DFT results

The (110) surface of Li4 O5 Ta1 (space group I4/m) (terminated by Li over O) was studied in r²SCAN, where its E_surf equals 0.45 J/m².